DFT results

AuCu3(1 0 0) (I4/mmm), d_slab = 7.4 Å; EAM (force field); surface energy: 1.43 J m-2
ZrCuGa (P-6m2); r²SCAN; lattice parameter along the a axis: 4.163 angstrom; c lattice constant: 6.597 angstrom; crystallographic density Dx: 7.529 g/cc; ⟨dNN⟩: 2.561 angstrom; smallest interatomic separation: 2.440 angstrom
PtAuAg2 (C2/m), (010) surface, 7.1 Å film; HSE06 (remark: doubtful: it includes the strain energy of another functional's geometry); surface energy: 1.14 J m-2
MgHfTiO5 (Cmc21); r²SCAN; calculated E_gap: 3.70 eV
ZrTiCoPd, (110) film, about 8 Å thick (on the ordered crystal's own axes), with Fe for the outermost Co; HSE06; calculated E_gap: 0.00 eV
NbPd14Al (P4/mmm), neutral Nb-on-Pd antisite (site 1 of 5), 32-atom cell, from the pure elements; SevenNet-0 (machine-learned potential); formation energy: -2.18 eV
Cs2BaI4 (C2/m), (010) surface, 5.1 Å film; r2SCAN+D4 (remark: doubtful: it includes the strain energy of another functional's geometry); surface energy: 0.17 J m-2
Ta2WMo (Fm-3m), Mn_Mo, 1 out of 8; optB88-vdW; density of states N(E) averaged over approximately EF ± 0.4 eV: 0.703 states/eV per atom
Sn6Te7S2 (P1); rev-vdW-DF2; formation energy per atom: -0.26 eV atom⁻¹
GeS2 (germanium(IV) sulfide) (Fdd2), (0 1 0) face, d_slab = 15.0 Å; optB88-vdW; valence band maximum below the vacuum level: 6.37 eV
Li2AgAsS4 (I-42m); PBEsol; mh* (harmonic average over directions): 1.326 mₑ; Hill shear modulus: 13.74 GPa; Hill Young's modulus EH: 37.12 GPa; elastic constant C11: 58.65 GPa; elastic constant C12: 41.95 GPa
1T-platinum diselenide, Mg_Pt, 16.7% Mg substitution; LDA; density of states N(E) averaged over approximately EF ± 0.4 eV: 0.284 states/eV per atom
LaIn2S4 (Cmmm); r2SCAN-L (remark: doubtful: it includes the strain energy of another functional's geometry); formation energy per atom: -1.15 eV atom⁻¹
YTi2Co2 (I4/mmm), (100) surface, 8.2 Å film; r²SCAN; work function Φ: 3.74 eV
P2S3 (Pmn21), sheet, 4 layers; PBEsol+D3(BJ); valence band maximum below the vacuum level: 6.05 eV
K2NaGaI4 (P2/m); PET-OMat-S (machine-learned potential); bulk modulus: 13 GPa
V2GaC MAX phase(11-20), d_slab = 7.3 Å; LDA; density of states N(E) averaged over approximately EF ± 0.2 eV: 0.708 states/eV per atom
AlGa3S4I4 (Cm); r2SCAN+D3(BJ); mh* (harmonic average over directions): 0.790 mₑ; Hill shear modulus: 12.57 GPa; Hill Young's modulus EH: 30.80 GPa; enthalpy of mixing ΔH_mix from the Pmn21 end members GaSI and AlSI: 0.761 meV per atom; ν_VRH: 0.225
TaCoNi(1 0 0) (I4mm), d_slab = 6.2 Å; PBEsol+DMFT; maximum long-time d-shell magnetic moment in the paramagnetic phase: 0.585 Bohr magnetons; largest instantaneous d-shell magnetic moment: 1.502 Bohr magnetons; mass enhancement m*/m: 1.683
AuCu(1 0 0) (I41/amd), d_slab = 11.3 Å; HSE06; calculated E_gap: 0.00 eV
RhAg3Zn4(1 1 0) (P4/mmm), d_slab = 6.5 Å; PBEsol; surface energy: 1.26 J m-2
Sc4PdGa3(1 1 0) (P4/mmm), d_slab = 11.7 Å; HSE12; calculated E_gap: 0.00 eV
Pt3Pd (P63/mmc), (0001) surface, 4.6 Å film; LDA; work function Φ: 5.89 eV
Cs2NbSeCl5 (I4mm), (100) surface, 14.6 Å film; LDA; valence band maximum below the vacuum level: 6.44 eV
SnGe7S2Se4Te2 (I4mm); rMS-RPBEl (remark: doubtful: it includes the strain energy of another functional's geometry); enthalpy of mixing ΔH_mix from the P4mm end members Sn4SSe2Te and Ge4SSe2Te: -3.108 meV per atom
TlZnCl3 (Cc), Te_Cl (site 2 of 3), 1 out of 18; PBEsol; net spin magnetization integrated over the cell: 1 Bohr magnetons; maximum atom-resolved spin moment: 0.404 Bohr magnetons
Zr6C2O(0 1 0) (Pnnm), d_slab = 8.5 Å; HSE06; density of states N(E) averaged over approximately EF ± 0.2 eV: 0.664 states/eV per atom
CoNi (Pnma); rev-vdW-DF2; calculated E_gap: 0.00 eV
Sc2NiGa, thin (110)-oriented layer, around 9 Å in thickness, indices relative to the ordered structure's axes, outermost Ni exchanged for Pd; HISS; calculated E_gap: 0.00 eV
Nb2B3 (Cmcm); rMS-RPBEl; density of states N(E) averaged over approximately EF ± 0.4 eV: 0.283 states/eV per atom
PdSn6Bi2 (P31m); optB88-vdW; density of states N(E) averaged over approximately EF ± 0.4 eV: 0.450 states/eV per atom
PbCO2Cl (C2/m); HSE06; calculated smallest direct gap: 4.520 eV